Calculated properties

According to optB88-vdW, V5Ir4Pt (P4/mmm) (remark: doubtful: it includes the strain energy of another functional's geometry) has a ΔH$_{f}$ of -0.52 eV per atom.
According to HSE06, a neutral Pt vacancy (4-fold site) in Y2Pt3AlSi4 (P-4m2) (30-atom cell) has a D(E) averaged from about 0.4 eV below to about 0.4 eV above E$_{F}$ of 0.255 states/eV per atom.
At the r2SCAN level, the (010) surface of HfTi2CrC4 (C2/m) (4.6 Å film) shows a surface energy σ of 3.46 J/m².
At the r2SCAN level, magnesium at the palladium position in orthorhombic Pd$_{2}$B (No. 58) (on 1 of 16 sublattice sites) shows a D(E) averaged from about 0.4 eV below to about 0.4 eV above E$_{F}$ of 0.239 states/eV per atom.
At the r2SCAN level, Zn5S2SeTe2 (Cm) shows a ΔH$_{f}$ of -0.75 eV per atom.
At the r2SCAN level, zinc at the platinum position in orthorhombic TaPt (No. 51) (on 1 of 16 sublattice sites) shows a lattice constant a of 4.640 angstrom, a lattice constant b of 2.784 angstrom, a lattice parameter c of 5.004 angstrom, a mean distance between the dopant and its 12 nearest neighbours of 2.831 angstrom and a per-atom volume change ΔV/V$_{0}$ of -0.192 %.
According to BEEF-vdW, monoclinic SrAgCrTe$_{3}$ (No. 11) has a largest single-site spin moment (m$_{max}$) of 3.217 μB.
According to LDA, Rb substituting for Ba (next to 6 Ba, 3 Pt and 4 Si) in Ba2PtSi (Amm2) (1 in 16) has a D(E) averaged from about 0.4 eV below to about 0.4 eV above E$_{F}$ of 0.587 states/eV per atom.
According to r2SCAN, indium at the gallium position in hexagonal LaPdGa (No. 187) (on 1 of 12 sublattice sites) has a D(E) averaged from about 0.4 eV below to about 0.4 eV above E$_{F}$ of 0.710 states/eV per atom.
At the SevenNet-l3i5 (machine-learned potential) level, indium at the tin position in monoclinic Au$_{5}$Ag$_{5}$Sn$_{2}$ (No. 12) (on 1 of 6 sublattice sites) shows a substitutional energy of -0.29 eV.
At the LAK level, rock salt tin(II) telluride shows a calculated HOMO-LUMO gap of 0.137 eV.
At the r2SCAN level, strontium at the barium position in tetragonal BaGa$_{4}$ (No. 139) (on 1 of 5 sublattice sites) shows a substitutional energy of 0.18 eV.
According to PBEsol, Hf substituting for Nb (next to 3 C and 3 N) in Zr3Nb2CN4 (Cm) (1 in 6) has a D(E) averaged from about 0.4 eV below to about 0.4 eV above E$_{F}$ of 0.344 states/eV per atom.
According to PBEsol, orthorhombic YNiAl$_{2}$ (No. 65) has a θ$_{D}$ from elastic constants of 410.0 K.
At the r2SCAN level, a neutral palladium interstitial in tetragonal La$_{2}$ZrPd$_{9}$ (No. 123) (simulation box of 24 atoms) shows a largest displacement of a host atom of 1.026 angstrom.
According to r2SCAN+SOC, orthorhombic VW$_{5}$Mo$_{6}$ (No. 71) has a D(E) averaged from about 0.4 eV below to about 0.4 eV above E$_{F}$ of 0.450 states/eV per atom.
At the PBEsol level, Al substituting for Si in Pt5AgSi (P4/mmm) (1 in 4) shows a substitutional energy of 0.49 eV.
At the HSE06 level, Hg substituting for Zn in SrPt2ZnIn (I-4m2) (1 in 5) shows a D(E) averaged from about 0.4 eV below to about 0.4 eV above E$_{F}$ of 0.358 states/eV per atom.
According to PET-OMat-S (machine-learned potential), the (11$\bar{2}$0) face of rhombohedral Pd$_{2}$Te$_{3}$ (No. 166) (8.2 Å slab) has a surface energy σ of 0.51 J/m².
According to LDA, the (10-10) surface of Y3CuAl3Si2 (P-62m) (11.9 Å film) (remark: doubtful) has a D(E) averaged from about 0.2 eV below to about 0.2 eV above E$_{F}$ of 0.501 states/eV per atom.
According to HSE06, a neutral sulfur vacancy defect in a sheet of GeS (germanium monosulfide) (32-atom supercell, Ge-rich conditions) (remark: doubtful: it includes the strain energy of another functional's geometry) has an energy of formation of 2.04 eV.
According to PBEsol, the (110) face of anti-rutile dititanium nitride (13.9 Å slab) has a workfunction of 3.61 eV.
According to r2SCAN, rhombohedral CuNi$_{2}$GeO$_{6}$ (No. 146) has a lattice constant a of 4.895 angstrom, a lattice parameter c of 13.54 angstrom, a volumetric mass density of 6.197 g/cm^3, an average nearest-neighbor distance ⟨d$_{NN}$⟩ of 1.899 angstrom and an avg. distance from Ni to its 6 NNs of 1.973 angstrom.
At the r2SCAN level, a neutral Te vacancy (site 2 of 5) in CdHgZn3Te5 (Cm) (30-atom cell, from the pure elements) (remark: doubtful: the cell, or its vacuum, may be too small for this result) shows an energy of formation of 1.88 eV.